Task: estimate the MS2 result for MnNiGa₂ (P4/mmm, No. 123).
Answer: net magnetic moment 0.57 μB per atom